{"formula": "isolated In adatom on clean β-Si3N4(0001)", "xc": "r2SCAN+rVV10", "remark": "this method missed its lab check on metal adatoms; the adatom is metastable, as it's lower once it enters or rearranges the surface; the surface is metastable, as it has a lower form", "adatom binding energy relative to the free atom (negative = bound) [eV]": -3.097}
{"formula": "N2O(ads) → N2(ads) + O(ads) on acetylacetonate-covered Ir(111) (3.1 ligands/nm²)", "case": "1.61 nm² cell, acac: acetylacetonate", "xc": "RPBE//rev-vdW-DF2", "remark": "the layer has a lower arrangement that the search missed; the search may have missed a lower arrangement of the layer", "TS energy vs. gas-phase reactant [eV]": 0.71}
{"formula": "OH-terminated bixbyite In2O3(111) with a bridging OH density of 3.4 nm⁻²", "case": "O atom (in C9H21O3Ti; bonded to C and Ti, and to In of the surface; one of 2 alike) of the adsorbed product of the step O-H* + Ti(OiPr)4 → O-Ti(OiPr)3* + iPrOH, 0.56 nm⁻² coverage", "xc": "PBEsol ΔSCF on r2SCAN+rVV10 geometries", "remark": "not checked against measurements; the product may have lower forms", "oxygen 1s core-level binding-energy shift relative to O bonded to C and Ti in gaseous Ti(OiPr)4 [eV]": -0.55}
{"formula": "(0001) face of alpha-quartz SiO2 bearing 9.7 geminal silanols per square nanometer", "case": "etch step (*O)SiF3 + H(g) → *OH + SiF3(g) (H• breaking the last Si-O back bond, from the O side; once the site has reacted with 1 HF), A_cell = 1.44 nm²", "xc": "r2SCAN+rVV10", "Δμ per cell along the outward normal (final minus initial surface, any gaseous product removed) [e Å]": 0.05}
{"formula": "fcc Rh Σ9 (114)[1-10] symmetrical tilt grain boundary containing Ni", "case": "substitutional solute on the Rh site, 3.26 atoms nm⁻²", "xc": "LDA + Landauer transport", "remark": "the same calculation in r2SCAN missed its lab check on pure metals' clean boundaries; what a magnetic solute adds depends strongly on the functional; the functionals differ on the solute's moment; may not be converged; its magnetic state is unsure", "segregation-induced change in GB specific resistance [fΩ m²]": 0.003, "Sharvin-corrected specific resistance [fΩ m²]": 0.421, "electron reflection coefficient R (mean) [%]": 49.8, "conductance per area from the Landauer formula [×10¹⁵ S/m²]": 1.184}
{"formula": "silicon (Si)", "case": "Pt-N pair (Pt(Si)–N(Si)), ground-state structure at each charge state q", "xc": "HSE06 hybrid DFT", "relaxation volume in charge state +1 with the Fermi level at the valence band maximum [Å3]": -28.1, "relaxation volume at charge +1, Fermi level at the bottom of the conduction band [Å3]": -30.9, "∂E^f/∂ε_biax, (001) plane, tensile ε > 0, q = +1, E_F = VBM [meV/%]": 216, "rate of change of the formation energy with uniaxial-stress tensile strain along [110], q = +1, Fermi energy at the valence band edge, lowest value over orientations [meV/%]": 21, "max ∂E_form/∂ε for [110] uniaxial stress, tension positive, maximum taken over orientations, charge state q = +1, ε_F = VBM [meV/%]": 181}
{"formula": "AlN(10-10) surface with one NH2 on every surface Al atom and one H on every surface N atom", "case": "etch step *NH + HF(g) → F (held as an anion, near the surface but with no covalent bond to it) + *NH-H (HF splitting its H-F bond), A_cell = 0.93 nm²", "xc": "rev-vdW-DF2//r2SCAN+rVV10", "remark": "not checked against measurements; other bonds change too", "E(product) − E(separated reactants) [eV]": -1.07}
{"formula": "amorphous InGaO_x (In/Ga = 1/1)", "case": "O atom (bonded to 1 In and 2 Ga; 3.97 Å from the defect) at an O vacancy holding one H (charge +1; as H on metal; the missing O was bonded to 3 In and 1 Ga; nearest metals In at 2.0 Å, In at 2.1 Å, Ga at 2.4 Å, In at 2.6 Å and In at 3.8 Å)", "xc": "r2SCAN meta-GGA", "remark": "not checked against measurements; a learned potential made the glass; without the cell's charged background, about 0.2 eV higher per unit of positive charge; with the core hole its sign may differ", "O 1s XPS binding energy shift (initial-state approximation) referenced to the mean of all O sites in the defect-free film [eV]": 0.03, "O 1s BE shift (initial state only, same atom, defective minus pristine) [eV]": -0.01}
{"formula": "amorphous In-Ga-Zn-O (In:Ga:Zn = 3:2:1)", "case": "hydroxyl's O at interstitial H (charge +1)", "xc": "r2SCAN with half a core hole", "remark": "such values missed their lab check; a learned potential made the glass; some sites include a lasting rearrangement of the glass", "O K-edge onset shift relative to the same atom without the defect, averaged over 32 sites [eV]": 1.91, "defect-induced shift of the O K-edge XAS onset for the same atom (lowest of 32 sites) [eV]": 0.84, "chemical shift of the O K absorption edge onset relative to the same atom with no defect (top of the range over 32 sites) [eV]": 2.41, "SD (1σ) of the shift in O K-edge XANES onset energy over 32 sites [eV]": 0.43, "E_onset(defect) − E_onset(defect-free) for the O K edge of the same atom, averaged over the 3 sites bound to 1 Ga and 1 Zn [eV]": 1.98, "averaged shift in the absorption threshold energy of the O K edge relative to the same atom without the defect, 4 sites bonded to 2 In [eV]": 1.34}
{"formula": "decomposition of SiCl2F* into SiClF* and Cl* over Si/Ti-terminated TiSi2(131) in the C54 phase (lattice constants ordered a < b < c)", "xc": "RPBE//rev-vdW-DF2", "transition-state energy relative to the adsorbed reactant [eV]": 0.09}
{"formula": "slab model of the orthorhombic Pca21 Hf0.5Zr0.5O2 (100) surface (free-standing, 6 cation layers)", "case": "polar c axis, alternate Hf and Zr layers, 1 × 2 in-plane cell, bare surfaces, 2 Sc-for-Hf substitution and 1 O vacancy per 51 Å² cell, dopants in the next-to-outermost cation plane at the face that had the lower vacuum level before doping", "xc": "one-shot HSE06 on r2SCAN+rVV10 orbitals and geometries", "remark": "the same calculation in r2SCAN+rVV10 missed its lab check; the doped film is only metastable; the doped film is only metastable with the dopants in the middle; includes a rearrangement of a face with the dopants in the middle", "segregation energy from the film center, negative if favorable [eV per Sc]": -0.098}
{"formula": "the reaction Mo(CH2CHCH2)Cp(CO)2* → MoCp(CO)2* + CH2CHCH2* on Mo(321) precovered with 10.8 NH per nm²", "case": "1.67 nm² cell", "xc": "r2SCAN+rVV10//rev-vdW-DF2", "remark": "the same calculation in rev-vdW-DF2 missed its lab check on clean surfaces' barriers; an adsorbed state may be short-lived; it may split as it lands; only an estimate, as no saddle converged", "transition-state energy relative to the adsorbed reactant [eV]": 1.25}
{"formula": "BaF2 (111) surface", "case": "reaction Ba(CO)* + CO(g) → Ba(CO)2* at a top Ba atom (originally bonded to 7 F), 1.48 nm² slab cell", "xc": "HSE06-D3(BJ)//r2SCAN+rVV10", "remark": "not checked against measurements; a state may be metastable", "ligand-uptake reaction energy [eV]": -0.13}
{"formula": "amorphous Ga-Zn oxide (Ga:Zn = 1:5)", "case": "Zn atom (bonded to 4 O; 3.24 Å from the defect) at an O vacancy (charge +2; the missing O was bonded to 1 Ga and 2 Zn; nearest metals Ga at 2.4 Å, Zn at 2.7 Å, Zn at 2.7 Å, Zn at 2.7 Å and Zn at 2.8 Å)", "xc": "HSE06 on r2SCAN geometries", "remark": "such values missed their lab check; a learned potential made the glass", "electric quadrupole interaction constant C_Q(⁶⁷Zn) [MHz]": -9.9}
{"formula": "bare a-HfO2", "case": "surface Hf atom (bonded to 5 O, and to S of the adsorbate; 1.7 Å below the adsorbate-free surface's top heavy atom) beside reacted H2S (split into SH (on Hf) and H (on O)), 0.84 nm⁻² coverage", "xc": "PBEsol ΔSCF on r2SCAN+rVV10 geometries", "remark": "its lab check passed, but had no case like this; one small patch, and a learned potential made the glass; its calibration, in a metal, may not carry over; other products may be lower; less sure for a transition metal in a compound", "BE(Hf 4f7/2) relative to E_vac of the surface prior to adsorption (single-line experimental calibration) [eV]": 21.45}
{"formula": "short-circuited Mo(110)/ZrO2(001)/Mo(110) capacitor with a polar Pca2_1 film", "case": "8 cation planes thick, bcc Mo strained to fit the film, abrupt single-domain model, polarization counted from cubic fluorite, with 1/2 N added for each outermost cation at its top interface, polarized away from the top interface", "xc": "TASK on r2SCAN+rVV10 geometries", "remark": "not checked against measurements", "ΔΦ_Bn (top interface, vs. stoichiometric interface) [eV]": 0.12}